Within the study of a defect in HSE06 (on r2SCAN's structures), a Nb-for-Zr substitution (Nb(Zr)) in Zr3SiO8 in I-42m is found to have an EA − E_VBM of the defect (HSE06) of 4.37 eV, a HSE06-calculated depth ΔE of the deepest defect level from the closer of Ec and Ev of 1.94 eV and an impurity donor depth below the bottom of the conduction band with the HSE06 hybrid functional of 1.94 eV.